Computed values

Within PW6B95-D3(BJ)//ωB97X-D3(BJ), the gas-phase Zn(C₂H₅)₂ + AlI₃ ligand-exchange product complex before dissociation into Zn(C₂H₅)I and Al(C₂H₅)I₂ (singlet) (remark: not checked against measurements) is found to have an enthalpy at 298 K relative to the separated reactants of -162.9 kJ/mol.
the reactant complex of the gas-phase oxidative addition RuCl2(CO)2 + Si2H6 → Ru(SiH3)2Cl2(CO)2 (singlet) was studied in ωB97M-V//ωB97X-D3(BJ) (remark: not checked against measurements), where its enthalpy at 298 K relative to the separated reactants equals -92.5 kJ/mol.
the reactant complex of the gas-phase protolysis Co(tmeda)Cl2 + HCOOH → Co(tmeda)(HCOO)Cl + HCl (quartet; tmeda: tetramethylethylenediamine) was studied in r2SCAN-D4//ωB97X-D3(BJ) (remark: not checked against measurements), where its enthalpy at 298 K relative to the separated reactants equals -55.7 kJ/mol.
the gas-phase IrF₆ + AlH(CH₃)₂ ligand-exchange product complex before dissociation into IrHF₅ and Al(CH₃)₂F (quartet) was studied in r2SCAN-D4//ωB97X-D3(BJ) (remark: not checked against measurements; strong spin-orbit coupling is left out), where its enthalpy at 298 K relative to the separated reactants equals -452.4 kJ/mol.
Within PBE0-D3(BJ)//ωB97X-D3(BJ), the reactant-complex minimum on the gas-phase potential energy surface for the protolysis IrF₆ + (CH₃)₃CNH₂ → Ir((CH₃)₃CNH)F₅ + HF (quartet) (remark: not checked against measurements; strong spin-orbit coupling is left out) is found to have an enthalpy at 298 K relative to the separated reactants of -98.3 kJ/mol.
the pre-reactive complex for the protonolysis reaction RhCl₃ + HCOOH → Rh(HCOO)Cl₂ + HCl in the gas phase (singlet) was studied in r2SCAN-D4//ωB97X-D3(BJ) (remark: not checked against measurements; a ground state's spin is unsure), where its enthalpy at 298 K relative to the separated reactants equals -110.4 kJ/mol.
the prereaction complex for the ligand exchange HfCl₄(g) + SiH(CH₃)₃(g) → HfHCl₃(g) + SiCl(CH₃)₃(g) (singlet) was studied in PW6B95-D3(BJ)//ωB97X-D3(BJ) (remark: not checked against measurements), where its enthalpy at 298 K relative to the separated reactants equals -33.2 kJ/mol.
the reactant complex of the gas-phase reaction Ru(tmm)(CO)2 + Si(NH2)(OSiH3)3 → RuH(NHSi(OSiH3)3)(tmm)(CO)2 (singlet; second reactant: a molecular model of an amino group on oxide; surface modeled: silicon oxynitride; tmm: trimethylenemethane) was studied in PW6B95-D3(BJ)//ωB97X-D3(BJ) (remark: not checked against measurements), where its enthalpy at 298 K relative to the separated reactants equals -114.8 kJ/mol.
Within PBE0-D3(BJ)//ωB97X-D3(BJ), the reactant complex of the gas-phase insertion GeH4 + GeH2 → GeH3GeH3 (singlet) (remark: not checked against measurements) is found to have an enthalpy at 298 K relative to the separated reactants of -47.4 kJ/mol.
Within PBE0-D3(BJ)//ωB97X-D3(BJ), the reactant complex of the gas-phase ligand exchange Ni(tmeda)Cl2 + AlH3 → NiH(tmeda)Cl + AlH2Cl (triplet; tmeda: tetramethylethylenediamine) (remark: not checked against measurements) is found to have an enthalpy at 298 K relative to the separated reactants of -99.8 kJ/mol.
an intermediate of the gas-phase ligand exchange Ir(EtCp)(chd) + AlCl3 → Ir(chd)Cl + Al(EtCp)Cl2 (singlet, with both the old and the new bonds; chd: 1,3-cyclohexadiene) was studied in PW6B95-D3(BJ)//ωB97X-D3(BJ) (remark: not checked against measurements), where its enthalpy at 298 K relative to the separated reactants equals -9.8 kJ/mol.
Within PW6B95-D3(BJ)//ωB97X-D3(BJ), the reactant complex of the gas-phase reaction Al(CH3CH(CH3)O)(CH3)2 + HOSiH2OSiH2OH → Al(OSiH2OSiH2OH)(CH3CH(CH3)O)(CH3) + CH4 (singlet; path: direct proton transfer from the second OH; second reactant: a molecular model of a pair of neighbouring silanols; surface modeled: silica) (remark: not checked against measurements) is found to have an enthalpy at 298 K relative to the separated reactants of -124.2 kJ/mol.
an intermediate of the gas-phase reaction Hf(N(CH3)2)3Cp + cyclo[OSiH2OSiH2] → Hf(OSiH2OSiH2N(CH3)2)(N(CH3)2)2Cp (singlet, with both the old and the new bonds; second reactant: a molecular model of a siloxane ring of two Si; surface modeled: silica) was studied in PBE0-D3(BJ)//ωB97X-D3(BJ) (remark: not checked against measurements), where its enthalpy at 298 K relative to the separated reactants equals -115.8 kJ/mol.
Within PBE0-D3(BJ)//ωB97X-D3(BJ), the reactant complex of the gas-phase protolysis MoOF4 + N2H4 → MoO(NH2NH)F3 + HF (singlet) (remark: not checked against measurements) is found to have an enthalpy at 298 K relative to the separated reactants of -92.8 kJ/mol.
Within r2SCAN-D4//ωB97X-D3(BJ), the product complex of the gas-phase reaction Hf(CH3O)3Cp + HOSiH2OSiH2OH → Hf(OSiH2OSiH2OH)(CH3O)2Cp + CH3OH (singlet; path: direct proton transfer from the second OH; second reactant: a molecular model of a pair of neighbouring silanols; surface modeled: silica) (remark: not checked against measurements) is found to have an enthalpy at 298 K relative to the separated reactants of -100.8 kJ/mol.
the reactant complex of the gas-phase reaction Ru(chd)(CO)2 + C6H5OH → RuH(OC6H5)(chd)(CO)2 (singlet; second reactant: a molecular model of a phenolic hydroxyl; surface modeled: an oxidised carbon mask, or a resist; chd: 1,3-cyclohexadiene) was studied in PW6B95-D3(BJ)//ωB97X-D3(BJ) (remark: not checked against measurements), where its enthalpy at 298 K relative to the separated reactants equals -66.0 kJ/mol.
the product complex of the gas-phase reaction Ru(cyclo[CHCHCHCHN])(EtCp) + SiH(NH2)3 → RuH(cyclo[CHCHCHCHN]) + Si(NH2)3(cyclo[C(CH2CH3)CHCHCHCH]) (singlet; second reactant: a molecular model of a hydride on nitride; surface modeled: silicon nitride) was studied in r2SCAN-D4//ωB97X-D3(BJ) (remark: not checked against measurements), where its enthalpy at 298 K relative to the separated reactants equals 76.9 kJ/mol.
the reactant complex of the gas-phase reaction CH3C(O)OH + Si(O)(OSiH3)2 → Si(OH)(OSiH3)2(OC(O)(CH3)) (singlet; second reactant: a molecular model of a silanone, which is an Si=O; surface modeled: silica) was studied in ωB97M-V//ωB97X-D3(BJ) (remark: not checked against measurements), where its enthalpy at 298 K relative to the separated reactants equals -124.8 kJ/mol.
Within ωB97M-V//ωB97X-D3(BJ), the NbCl₅···SiF₂ reactant complex on the gas-phase insertion pathway to Nb(SiClF₂)Cl₄ (singlet) (remark: not checked against measurements) is found to have an enthalpy at 298 K relative to the separated reactants of -36.8 kJ/mol.
the product complex of the gas-phase abstraction Ir(MeCp)(chd) + O → Ir(cyclo[C(CH2)CHCHCHCH])(chd) + OH (triplet; chd: 1,3-cyclohexadiene) was studied in r2SCAN-D4//ωB97X-D3(BJ) (remark: not checked against measurements), where its enthalpy at 298 K relative to the separated reactants equals -195.7 kJ/mol.
Within PW6B95-D3(BJ)//ωB97X-D3(BJ), the reactant complex of the gas-phase protolysis MoO2F2 + HCOOH → MoO2(HCOO)F + HF (singlet) (remark: not checked against measurements) is found to have an enthalpy at 298 K relative to the separated reactants of -57.2 kJ/mol.
the reactant-side complex (gas-phase silylation, AlF₃ + SiHCl₃ → Al(SiCl₃)F₂ + HF) (singlet) was studied in ωB97M-V//ωB97X-D3(BJ) (remark: not checked against measurements), where its enthalpy at 298 K relative to the separated reactants equals -49.2 kJ/mol.
Within PW6B95-D3(BJ)//ωB97X-D3(BJ), the complex between the products CH₃OH and SiCl(OSiH₃)₃ of the gas-phase reaction of HCl with Si(OCH₃)(OSiH₃)₃ (singlet; second reactant: a molecular model of a methoxy group; surface modeled: silica) (remark: not checked against measurements) is found to have an enthalpy at 298 K relative to the separated reactants of -11.2 kJ/mol.
Within PW6B95-D3(BJ)//ωB97X-D3(BJ), the reactant complex of the gas-phase ligand exchange MoH2Cp2 + AlI3 → MoHCp2I + AlHI2 (singlet) (remark: not checked against measurements) is found to have an enthalpy at 298 K relative to the separated reactants of -145.7 kJ/mol.